First-principles data

| formula | space group | system | functional | theoretical smallest direct gap [eV] |
|---|---|---|---|---|
| AlB2N3 | Fmm2 | - | LDA | 3.480 |
| PbHfO$_4$ | P$\bar{4}$m2, #115 | at 5 GPa | PBE | 0.956 |